Calculations on Pt$_{2}$Ag$_{2}$B (space group P4/mbm, tetragonal) with r²SCAN yield an electrons per atom (filled shells, Pt 5d) of 8.9, a band centre from the Fermi level (filled shells, Pt 5d) of -3.95 eV, an electrons per atom (filled shells, Ag 4d) of 9.9, a band centre from the Fermi level (filled shells, Ag 4d) of -4.52 eV, an electrons per atom (filled shells, B 2p) of 2.5 and a band centre from the Fermi level (filled shells, B 2p) of -4.97 eV.